With r2SCAN+rVV10, we obtain for a surface Si atom (bonded to 5 O; 2.0 Å below the adsorbate-free surface's top heavy atom) beside reacted CO2 (inserted into a surface Si-O bond) on dried amorphous SiO₂ surface with strained, exposed Si and a free OH density of 1.4 nm⁻² (0.69 nm⁻² coverage) (remark: one small patch, and a learned potential made the glass; the surface is metastable, as it has a lower form; other products may be lower) a shortest bond length Si-O of 1.68 Å and a longest bond length Si-O of 2.01 Å.